A neutral Mo vacancy in WMoSe4 [P-6m2] (under -1.6% of biaxial strain in the (0001) plane, 24-atom cell, from the pure elements) was studied in LAK (remark: doubtful: it includes the strain energy of another functional's geometry), where its ΔEf equals 5.33 eV.
Within optB88-vdW, a neutral lanthanum vacancy (VLa) in La4InSnGe4 [No. 83] (30-atom cell, from the pure elements) (remark: doubtful: it includes the strain energy of another functional's geometry) is found to have a ΔEf of 3.19 eV.
Within PET-OMat-S (machine-learned potential), a neutral Te-on-Se antisite in HgZnSeTe [R3m] (28-atom cell, from the pure elements) is found to have a ΔEf of 0.28 eV.
Within r²SCAN+D3(BJ), a neutral F interstitial in Mo2SSe2Te [P3m1] (24-atom cell, from the pure elements) is found to have a ΔEf of -0.34 eV.
A neutral antimony vacancy (VSb) (site 1 of 3) in Bi3Sb3Te4Se2 [No. 156] (36-atom cell, from the pure elements) was studied in SevenNet-l3i5+D3(BJ) (machine-learned potential), where its ΔEf equals 0.86 eV.
A neutral magnesium vacancy (VMg) (6-fold site) in hexagonal Laves phase CaMg2 (36-atom cell, Mg-rich) was studied in PBEsol (remark: doubtful), where its ΔEf equals 1.01 eV.
Within PBEsol, a neutral sulfur antisite on the tin site (SSn) in Co3InSnS2 [No. 166] (28-atom cell, from the pure elements) is found to have a ΔEf of 1.47 eV.
Within MACE-MPA-0 (machine-learned potential), a neutral interstitial argon atom (Ar_{i}) in β-KBiS2 (28-atom cell, from the pure elements) is found to have a ΔEf of 1.07 eV.
Within PBEsol, a neutral hafnium vacancy (VHf) (7-fold site) in a sheet of ordered HfTe1.5S1.5 (under +1% of biaxial strain in its plane, 32-atom cell, from the pure elements) is found to have a ΔEf of 4.39 eV.
A neutral Zr-on-Hf antisite (site 2 of 2) in Hf3ZrO8 [P2/m] (24-atom cell, from the pure elements) was studied in PBE (remark: doubtful), where its ΔEf equals 0.40 eV.
Within MACE-MPA-0 (machine-learned potential), a neutral interstitial hydrogen atom (H_{i}) in GaAl5N6 [No. 146] (48-atom cell, from the pure elements) is found to have a ΔEf of 1.54 eV.
Within PBE, a neutral native germanium interstitial (Ge_{i}) in diamond-cubic Ge [No. 227] (32-atom cell, from the pure elements) is found to have a ΔEf of 3.33 eV.
A neutral bismuth vacancy (VBi) in Bi2Te3 [No. 166] (35-atom cell, Te-rich) was studied in PBE+D3(BJ), where its ΔEf equals 1.97 eV.
Within SevenNet-l3i5+D3(BJ) (machine-learned potential), a neutral gallium vacancy (VGa) (next to 1 Ga and 3 Se) in ordered In0.5Ga0.5S0.25Se0.75 [No. 156] (32-atom cell, from the pure elements) is found to have a ΔEf of 2.51 eV.
A neutral interstitial fluorine atom (F_{i}) in GeSi2N4 [No. 74] (28-atom cell, from the pure elements) was studied in PBEsol+D3 (remark: doubtful: it includes the strain energy of another functional's geometry), where its ΔEf equals 1.44 eV.
Within PBE, a neutral lead antisite on the tin site (PbSn) in PbSnTe2 [No. 65] (under -1% of biaxial strain in the (110) plane ({100} on the underlying cubic axes), 32-atom cell, from the pure elements) (remark: doubtful: it includes the strain energy of another functional's geometry) is found to have a ΔEf of -0.14 eV.
Within LDA, a neutral I vacancy in Li4NI [R-3m] (24-atom cell, from the pure elements) is found to have a ΔEf of 4.00 eV.
A neutral Mg vacancy in Mg2Ni3Ga [R-3m] (24-atom cell, from the pure elements) was studied in MACE-MPA-0 (machine-learned potential), where its ΔEf equals 1.74 eV.
Within MACE-MPA-0 (machine-learned potential), a neutral aluminum vacancy (VAl) in ScAlO3 [No. 161] (40-atom cell, from the pure elements) is found to have a ΔEf of 11.54 eV.
Within PET-OMat-S (machine-learned potential), a neutral tellurium vacancy (VTe) (next to 3 Sb) in a sheet of BiSbSeTe2 (35-atom cell, from the pure elements) is found to have a ΔEf of 1.49 eV.
A neutral chlorine vacancy (VCl) in cubic SrCl2 (24-atom cell, Sr-rich) was studied in PBE+D3(BJ) (remark: doubtful: it includes the strain energy of another functional's geometry), where its ΔEf equals 0.73 eV.
Within PBEsol, a neutral interstitial hydrogen atom (H_{i}) in A7 Sb (32-atom cell, from the pure elements) is found to have a ΔEf of 0.97 eV.
Within PBEsol, a neutral Mo vacancy in Mo [Im-3m] (54-atom cell, from the pure elements) (remark: doubtful) is found to have a ΔEf of 3.12 eV. Experiment gives Mo (bcc, Im-3m) a vacancy formation energy of 3.1 eV.
Within SevenNet-l3i5+D3(BJ) (machine-learned potential), a neutral sulfur vacancy (VS) (site 2 of 3) in ordered MoS1.5Se0.5 [No. 156] (24-atom cell, from the pure elements) is found to have a ΔEf of 3.13 eV.
Within optB88-vdW, a neutral native molybdenum interstitial (Mo_{i}) in W2MoReS8 [No. 25] (24-atom cell, from the pure elements) (remark: doubtful: it includes the strain energy of another functional's geometry) is found to have a ΔEf of 2.20 eV.
Within PBE+D3(BJ), a neutral O interstitial in WMoO4 [P-6m2] (24-atom cell, from the pure elements) is found to have a ΔEf of 3.02 eV.
A neutral silicon vacancy (VSi) (site 3 of 5) in ordered Si2.5Ge0.5N4 [No. 6] (28-atom cell, from the pure elements) was studied in MACE-MPA-0+D3(BJ) (machine-learned potential), where its ΔEf equals 11.86 eV.
Within PBEsol, a neutral lithium vacancy (VLi) in LiHg3 [No. 194] (24-atom cell, Hg-rich) is found to have a ΔEf of 0.18 eV.
A neutral copper vacancy (VCu) in vulcanite (CuTe) (32-atom cell, Cu-rich) was studied in MACE-MPA-0 (machine-learned potential) (remark: doubtful: it includes the strain energy of another functional's geometry), where its ΔEf equals 0.23 eV.
Within PBEsol, a neutral oxygen vacancy (VO) (next to 6 Zn) in ordered Mg0.5Zn0.5O [No. 164] (48-atom cell, from the pure elements) is found to have a ΔEf of 4.26 eV.
A neutral arsenic antisite on the selenium site (AsSe) (site 3 of 3) in Ni4As3Se5 [No. 146] (24-atom cell, from the pure elements) was studied in PBEsol, where its ΔEf equals -0.18 eV.
Within PBEsol, a neutral sulfur antisite on the mercury site (SHg) (site 2 of 2) in ordered Cd0.6Hg0.4S [No. 160] (30-atom cell, from the pure elements) is found to have a ΔEf of 2.19 eV.